{"formula": "Gd3BiO7", "sg": "Cmcm", "xc": "r2SCAN", "minimum bismuth–oxygen bond distance d_min [Å]": 2.08, "minimum gadolinium–oxygen bond distance d_min [Å]": 2.25}
{"formula": "ordered Ba₁.₅Sr₀.₅NF", "sg": "Cm, No. 8", "xc": "r2SCAN", "minimum strontium–fluorine bond distance d_min [Å]": 2.60, "minimum barium–nitrogen bond distance d_min [Å]": 2.64}
{"formula": "kieserite-type FeSO₄·H₂O", "xc": "r²SCAN+U", "minimum hydrogen–oxygen bond distance d_min [Å]": 0.98, "minimum sulfur–oxygen bond distance d_min [Å]": 1.47, "minimum iron–oxygen bond distance d_min [Å]": 2.06}
{"formula": "ThOS (thorium oxide sulfide)", "sg": "P4/nmm, No. 129", "xc": "r2SCAN", "minimum thorium–oxygen bond distance d_min [Å]": 2.40, "minimum thorium–sulfur bond distance d_min [Å]": 2.98}
{"formula": "CdCu₂SiSe₄", "sg": "I-42m, No. 121", "xc": "r2SCAN", "minimum silicon–selenium bond distance d_min [Å]": 2.30, "minimum copper–selenium bond distance d_min [Å]": 2.41, "minimum cadmium–selenium bond distance d_min [Å]": 2.66}
{"formula": "CsBe2F5", "sg": "P4132", "xc": "r2SCAN", "minimum beryllium–fluorine bond distance d_min [Å]": 1.48, "minimum cesium–fluorine bond distance d_min [Å]": 3.25}
{"formula": "ordered ScSe₀.₂S₀.₈", "sg": "R-3m, No. 166", "xc": "r2SCAN", "minimum scandium–sulfur bond distance d_min [Å]": 2.57, "minimum scandium–selenium bond distance d_min [Å]": 2.75}
{"formula": "Zn₂(PO₄)(OH) (zinc hydroxide phosphate)", "sg": "P-1, No. 2", "xc": "r2SCAN", "minimum hydrogen–oxygen bond distance d_min [Å]": 0.97, "minimum phosphorus–oxygen bond distance d_min [Å]": 1.53, "minimum zinc–oxygen bond distance d_min [Å]": 1.96}
{"formula": "IrFeMgO₆", "sg": "P-31c, No. 163", "xc": "r²SCAN+U", "minimum iridium–oxygen bond distance d_min [Å]": 1.90, "minimum iron–oxygen bond distance d_min [Å]": 2.02, "minimum magnesium–oxygen bond distance d_min [Å]": 2.03}
{"formula": "CuMnGeS4", "sg": "Imma", "xc": "r2SCAN", "minimum copper–sulfur bond distance d_min [Å]": 2.25, "minimum manganese–sulfur bond distance d_min [Å]": 2.39, "minimum germanium–sulfur bond distance d_min [Å]": 2.41}
{"formula": "Ti₂SrO₅", "sg": "Cmcm, No. 63", "xc": "r2SCAN", "minimum titanium–oxygen bond distance d_min [Å]": 1.89, "minimum strontium–oxygen bond distance d_min [Å]": 2.41}
{"formula": "spinel Sn3N4", "sg": "Fd-3m", "xc": "r2SCAN", "minimum tin–nitrogen bond distance d_min [Å]": 2.10}
{"formula": "Nd₂TeS₂", "sg": "P-3m1, No. 164", "xc": "r²SCAN+rVV10", "minimum neodymium–sulfur bond distance d_min [Å]": 2.78, "minimum neodymium–tellurium bond distance d_min [Å]": 3.38}
{"formula": "post-perovskite calcium iridate", "xc": "r2SCAN", "minimum iridium–oxygen bond distance d_min [Å]": 1.98, "minimum calcium–oxygen bond distance d_min [Å]": 2.32}
{"formula": "K2Sb(CO3)(PO4)", "sg": "P21/m", "xc": "r2SCAN", "minimum carbon–oxygen bond distance d_min [Å]": 1.23, "minimum phosphorus–oxygen bond distance d_min [Å]": 1.50, "minimum antimony–oxygen bond distance d_min [Å]": 2.06, "minimum potassium–oxygen bond distance d_min [Å]": 2.63}
{"formula": "Cu₂La₂O₂SeS", "sg": "P4mm, No. 99", "xc": "r2SCAN", "minimum lanthanum–oxygen bond distance d_min [Å]": 2.37, "minimum copper–sulfur bond distance d_min [Å]": 2.38, "minimum copper–selenium bond distance d_min [Å]": 2.53}